Computed values

rock-salt ZrC (space group Fm-3m)
functional: PBEsol + Boltzmann transport with electron-phonon scattering
remark: the same calculation in r2SCAN missed its lab check on Hall coefficients for a constant mean free path
295 K ordinary Hall coeff. (low field, − for electrons, + for holes): 4.47 ×10⁻¹⁰ m³/C
phonon-limited Hall mobility μ<sub>H</sub> at 295 K: 28 cm²/(V s)

freestanding monolayer β-antimonene with one adsorbed H atom
functional: HSE06 hybrid DFT
remark: such values missed their lab check
charge-state transition level (+/0) referenced to the VBM: 0.60 eV
charge-state transition level (+/0) under the CBM: 1.20 eV
(+1/0) transition level referenced to vacuum: -4.64 eV
charge-state transition level (0/−) referenced to the VBM: 1.33 eV
charge-state transition level (0/−) under the CBM: 0.48 eV
(0/-1) transition level referenced to vacuum: -3.92 eV

the gas-phase dissociative ionization e⁻ + SiHClBr → SiHBr + Cl⁺ + 2 e⁻
functional: PBE0-D3(BJ)//ωB97X-D3(BJ)
remark: not checked against measurements
thermochemical reaction threshold ΔE(0 K): 16.47 eV

amorphous Si3N4 with 4.3 NH2 and 4.3 NH per nm², reaction N-H* + MoO2Cl2 → N-MoO2Cl* + HCl at a full inhibitor layer of benzoic acid (bound by PhCOOH + NH2* → C7H5O2* + NH3; 4.3 per nm²), 1.16 nm² cell
functional: r2SCAN+rVV10
remark: an unconfirmed saddle; one patch of a glass that a learned potential made; the slab has a lower form
reacting H-Cl distance at the transition state: 1.42 Å
reacting Mo-N distance at the transition state: 1.98 Å
reacting N-H distance at the transition state: 1.52 Å
reacting Mo-Cl distance at the transition state: 2.70 Å

reaction Al(N(CH3)2)2(iPr-amd)* → Al(N(CH3)2)(iPr-amd)* + N(CH3)2* on Al/Ni-terminated NiAl(110), iPr-amd: N,N'-diisopropylacetamidinate
functional: RPBE//rev-vdW-DF2
E<sub>TS</sub> relative to the gas-phase reactant: 0.81 eV

amorphous Al<sub>2</sub>O<sub>3</sub> with 7.2×10¹⁴ OH/cm², reaction O-H* + Mo(NtBu)2(NMe2)2 → O-Mo(NtBu)2(NMe2)* + HNMe2 (Mo(NtBu)2(NMe2)2 = bis(tert-butylimido)bis(dimethylamido)molybdenum), 2.22 nm² slab cell, gas phase at 10 Pa
functional: transition-state theory on ωB97M-V//r2SCAN+rVV10
remark: r2SCAN+rVV10 missed its lab check on sticking probabilities; includes a surface proton's move; no saddle was found; one patch of a glass that a learned potential made; the path is probably at a poor site; the slab has a lower form
log10 of the site-normalized net reaction rate in s⁻¹ at 150 °C, with competing channels neglected: 2.4
log10 of the site-normalized net reaction rate in s⁻¹ at 250 °C, with competing channels neglected: 2.2
log10 of the site-normalized net reaction rate in s⁻¹ at 350 °C, with competing channels neglected: 1.8
log10 of the site-normalized net reaction rate in s⁻¹ at 450 °C, with competing channels neglected: 1.5

aqueous-phase HF<sub>2</sub>⁻ attack cleaving the Si–O linkage of a SiF<sub>3</sub>-OAs(OH)<sub>2</sub> cluster representing arsenic-doped oxide, 3 extra explicit H2O, [etchant] = 1 M, associative pathway
functional: ωB97M-V/C-PCM//B3LYP-D4
remark: this method missed its lab check; in ωB97M-V/SMD it lies below a neighboring minimum, so is no barrier from that side
free energy of TS5 (3 H transfers) relative to isolated reactants at 25 °C: -22.4 kJ mol⁻¹

clean (111) surface of silicon in its 2×2 adatom reconstruction, reaction SiH3CH3(g) → SiH2CH3* + H* (dissociative adsorption; SiH2CH3 goes to the Si rest atom and H to the Si adatom) at an adatom and the nearest rest atom (bare Si and bare Si), lateral cell area of 1.54 nm²
functional: transition-state theory on r2SCAN+rVV10
remark: this method missed its lab check on barriers
log10 r (r in s⁻¹ per free site), from the gas phase at 1 Torr and 400 °C: -1.2
log10 r (r in s⁻¹ per free site), from the gas phase at 1 Torr and 600 °C: -0.3
log10 r (r in s⁻¹ per free site), from the gas phase at 1 Torr and 800 °C: 0.2
log10 r (r in s⁻¹ per free site), from the gas phase at 1 Torr and 1000 °C: 0.7
log10 of the rate constant in s⁻¹ from the adsorbed state at 400 °C: 6.4
log10 of the rate constant in s⁻¹ from the adsorbed state at 600 °C: 7.6

L1_2-type Al<sub>3</sub>Li(111) slab with one C atom adsorbed in each surface supercell, surface cell area 111 Å²
functional: r2SCAN meta-GGA
remark: not checked against measurements
share of surface-reflected electrons that conserve k∥: 0.53
probability of electron reflection into another band: 0.41

reaction SiClI3* → SiI3* + Cl* on Si-terminated ZrSi2(021) (axes c < a < b)
functional: harmonic transition-state theory on optB88-vdW//rev-vdW-DF2
remark: the same calculation in rev-vdW-DF2 missed its lab check on barriers; the path may rise further; only an estimate, as no saddle converged
lg(k<sub>fwd</sub>/s⁻¹) at 200 °C: 12.5
lg(k<sub>fwd</sub>/s⁻¹) at 300 °C: 12.4
lg(k<sub>fwd</sub>/s⁻¹) at 400 °C: 12.3
log10 of the reverse reaction rate per site in s⁻¹ at unit coverages and 300 °C: -0.4
log10 γ at 300 °C, γ = reaction probability per gas-surface collision: 0.0

polar orthorhombic (Pca21) HfO<sub>2</sub> with Sc on 6.25% of the cation sites and compensating vacancies on 1.56% of the O sites, biaxially strained (-3%) (001) film, one Hf<sub>30</sub>Sc<sub>2</sub>O<sub>63</sub> special quasi-random supercell, monodomain state, direction 1 the long axis and direction 3 the polar axis, with P measured from fluorite
functional: r2SCAN+rVV10
remark: not checked against measurements
out-of-plane d<sub>33</sub>,f of a substrate-clamped film: -0.83 pm/V

perovskite SrTiO3 with 1 La for Sr and 1 Al for Ti in 4 formula units, lowest arrangement found, (111) film clamped to the lattice of SrRuO3, space group P1, pseudocubic axes a ≤ b ≤ c
functional: DFT (PBEsol)
remark: not checked against measurements; for one orientation of the dopants
cell length a: 3.870 Å
b-axis length: 3.873 Å
length of lattice vector c: 3.889 Å
V per formula unit: 58.29 Å³
avg. ∠M–X–M (X = anion linking MX₆ octahedra): 169.0 deg
max. cell-angle deviation from 90°: 0.8 deg

amorphous InGaZnO<sub>4</sub> (a-InGaZnO<sub>4</sub>), Zn atom (bonded to 4 O; 2.82 Å from the defect) at interstitial H (charge -1; as a hydroxyl; nearest metals Zn at 2.5 Å, Ga at 2.7 Å, Zn at 2.7 Å, In at 2.8 Å and Zn at 2.8 Å)
functional: r2SCAN meta-GGA
remark: not checked against measurements; a learned potential made the glass; metals trap two of the electrons, and in HSE06 such forms are almost never as stable as charge +1; includes a lasting rearrangement of the glass; without the cell's charged background, about 0.2 eV higher per unit of positive charge; with the core hole its sign may differ
initial-state Zn 1s core-level binding energy shift relative to the Zn average in the defect-free film: 0.28 eV
defect-induced initial-state shift in the Zn 1s binding energy of the same atom: 0.25 eV

gas-phase silylation reaction Ga(CH<sub>3</sub>)<sub>3</sub> + SiH<sub>2</sub>Cl<sub>2</sub> → Ga(SiHCl<sub>2</sub>)(CH<sub>3</sub>)<sub>2</sub> + CH<sub>4</sub>
functional: ωB97M-V//ωB97X-D3(BJ)
remark: not checked against measurements
ΔH‡ (298 K, singlet path, vs. separated reactants): 142.2 kJ mol⁻¹

one Ni atom on free-standing monolayer 1H-WSe2 with two neighbouring empty Se columns
functional: rev-vdW-DF2 on r2SCAN+rVV10 geometries
remark: not checked against measurements; assumes that the spin changes freely; leaving the opening costs more
permeation barrier across the sheet, referenced to the lowest-energy site: 1.00 eV

bare (001) surface of C54-TiSi<sub>2</sub>, Cl atom (bonded to Ti of the surface) of reacted MoO2Cl2 (split into ClMoO2 (on Si and Ti) and Cl (on Ti)), at a coverage of 0.64/nm²
functional: RPBE ΔSCF on r2SCAN+rVV10 geometries
remark: not checked against measurements; the thin slab distorts; the surface is metastable, as it has a lower form; other products may be lower
Cl 2p3/2 core-level shift (CLS) from Cl bound to Mo in gas-phase MoO<sub>2</sub>Cl<sub>2</sub> after conversion to the vacuum scale by adding the adsorbate-free surface's work function: -4.67 eV

YAG (Y<sub>3</sub>Al<sub>5</sub>O<sub>12</sub>), N-on-O substitution, under the most favourable growth conditions for the dopant, Δμ_N = -1.03 eV and Δμ_O = -4.18 eV relative to the elemental phases
functional: r2SCAN with HSE06 band edges
remark: an unsure finite-size correction; not checked against measurements
formation energy E<sub>f</sub> of the defect with charge +5 for a Fermi level at the top of the valence band: -3.61 eV
formation energy E<sub>f</sub> of the defect with charge +4 for a Fermi level at the top of the valence band: -3.46 eV

wurtzite-structured Al<sub>0.67</sub>Sc<sub>0.33</sub>N(0001) thin film with boron-terminated ZrB<sub>2</sub>(0001) top and bottom electrodes shorted together, t = 8 cation layers, ordered zigzag chains of minority cations, ZrB<sub>2</sub> (AlB<sub>2</sub> type) strained to film, monodomain, abrupt interfaces
functional: self-consistent HSE06 on r2SCAN+rVV10 geometries
remark: not checked against measurements; a hybrid is unreliable in the metal
E<sub>z</sub> in the film (+z along the out-of-plane polarization): 6.4 MV/cm

an O vacancy in amorphous In-Zn oxide (In:Zn = 5:1), mean over 8 sites with 3 In around the O site, Fermi level at the conduction band minimum, against ½O2
functional: HSE06 hybrid DFT
remark: a learned potential made the glass; not checked against measurements; some of its traps are shallow in r2SCAN, and may ionise in a larger cell
E<sub>form</sub>, charge state 0: 2.90 eV

V_O near the a-Al<sub>2</sub>O<sub>3</sub>/bixbyite-In<sub>2</sub>O<sub>3</sub>(001) interface, 7.3 Å into the bixbyite In2O3 from interface 1, total charge +2, reaction: H in the O vacancy + H on a nearby anion → the vacancy + H2
functional: HSE06 + transition-state theory with a kT/h prefactor
remark: one path at one site in one model; may include a change elsewhere in the stack; not checked against measurements
log10 of the ZPE-corrected forward rate constant in s⁻¹ at 125 °C: 4.0
log10 of the ZPE-corrected forward rate constant in s⁻¹ at 400 °C: 7.9

decomposition of adsorbed Mo(NH)(PF<sub>3</sub>) to adsorbed Mo(NH) and PF<sub>3</sub> over the Mo/N-terminated (001) surface of β-Mo<sub>2</sub>N
functional: harmonic transition-state theory on optB88-vdW//rev-vdW-DF2
remark: the same calculation in rev-vdW-DF2 missed its lab check on barriers; the program warned about an electronic state; an earlier saddle may be higher; no saddle was found on the path; further bonds break past the saddle
log10 of the reverse reaction rate per site in s⁻¹ at unit coverages and 300 °C: 10.7

fluorite-type NiSi<sub>2</sub>, Co-on-Ni substitution
functional: RPBE
remark: not checked against measurements
relaxation volume: -3.5 Å³
strain derivative of the formation energy under tensile biaxial strain in the (001) plane: 17 meV/%
strain coefficient of the formation energy for uniaxial stress along [100], tension positive: 5 meV/%

GaAs, H in an interstitial position neighboring H in an interstitial position, charge 0, Cs but nearly D2d symmetry, local vibrational mode: the 3rd highest of 4, mainly a rattling of the whole H2 molecule
functional: PBEsol at r2SCAN's lattice
harmonic wavenumber for a supercell of 64 lattice sites with single-k-point sampling: 694 cm^-1

a free-standing (111) film of 5 cation layers cut from polar orthorhombic (Pca21) HfO2, polar axis c, with 4 × (O replaced by 2 F) on each face per 45 Å² cell
functional: one-shot HSE06 on r2SCAN+rVV10 orbitals and geometries
remark: not checked against measurements; the k-mesh can miss a band edge
bulk-referenced electron affinity (positive polarization face): 3.14 eV
electron affinity χ of the negatively poled surface, referenced to the bulk conduction band minimum: 4.52 eV

O vacancy near the interface of orthorhombic Hf<sub>0.5</sub>Zr<sub>0.5</sub>O<sub>2</sub>(100) on amorphous SiO<sub>2</sub>, distance to interface 1 = 3.0 Å, in a-SiO<sub>2</sub>, Si coordination number 2
functional: HISS
remark: one site in one model; the same calculation in HSE06 missed its lab check
effective correlation energy U (negative for negative-U behavior), charge state +1: -1.00 eV

the gas-phase reaction MoH2Cp2 + Si(NH2)4 → MoH2(NHSi(NH2)3)Cp + CpH, second reactant: a molecular model of an amino group; surface modeled: silicon nitride
functional: ωB97X-D3(BJ)
remark: the new group bends back onto the metal, which a surface may not allow
reaction entropy change ΔS at 298 K and a pressure of 1 bar: 25.8 J/(mol K)
ZPE contribution to the enthalpy of reaction: -3.5 kJ mol⁻¹

bare, unpassivated (110) RuAl, C atom (bonded to 3 H and N; one of 6 alike) of intact adsorbed Al(NMe2)3, at a coverage of 1.00/nm²
functional: r2SCAN on r2SCAN+rVV10 geometries
Bader atomic charge q(C) in the electronic ground state: 0.31 e
Bader charge of C with the core hole (hole charge included): -0.79 e
Bader electrons gained by the adsorbate upon core-hole creation (overestimates the charge transfer): 0.54
initial-state C 1s CLS range over like atoms (max − min): 0.20 eV

the gas-phase dissociative ionization e⁻ + SnMe3(OH) → SnMe3 + OH⁺ + 2 e⁻
functional: CCSD(T)//ωB97X-D3(BJ)
remark: not checked against measurements
thermochemical reaction threshold ΔE(0 K): 17.08 eV

capture of a free electron by vapor-phase SnF<sub>2</sub>(OH) with dissociation to SnF<sub>2</sub>⁻ + OH
functional: PBE0-D3(BJ)//ωB97X-D3(BJ)
remark: not checked against measurements
thermochemical reaction threshold ΔE(0 K): 0.46 eV

h-BN-like Zn<sub>0.67</sub>Mg<sub>0.33</sub>O with 12.5% Ga and 6.25% compensating vacancies on the cation sublattice, constrained to be planar, zero stress, one Zn<sub>23</sub>Mg<sub>16</sub>Ga<sub>6</sub>O<sub>48</sub> special quasirandom structure (SQS)
functional: HSE06 on r2SCAN+rVV10 geometries
remark: this method missed its lab check
calculated energy band gap (counting any defect levels): 2.96 eV

fifth transition state in the aqueous cleavage of the Ge-O bond of Ge(OH)3-OSiH3 (a cluster model of SiGe's oxide) by two HF, 3 further explicit waters, etchant at 1 mol/L, its parts already together, associative path; at this point: Ge-O breaks
functional: B3LYP-D4/C-PCM
r(Ge–O_leaving): 2.767 Å
absolute value of the imaginary frequency: 67 cm^-1

polar orthorhombic (Pca2_1) HfO<sub>2</sub>, Sc on 6.25% of cation sites, compensating O vacancies on 1.56% of O sites, uncompensated O vacancies on 1.56% of O sites, zero stress, one Hf<sub>30</sub>Sc<sub>2</sub>O<sub>62</sub> special quasirandom structure (SQS)
functional: HSE06 hybrid DFT
remark: not checked against measurements
B<sub>VRH</sub>: 213 GPa
isotropic aggregate shear modulus, (G<sub>V</sub> + G<sub>R</sub>)/2: 110 GPa